Computed values

[DFT-LDA] Al2GaV5(100) slab (I4/mmm, #139), 5.5 Å film: DOS near E_F (about ±0.2 eV) = 0.952 states/eV per atom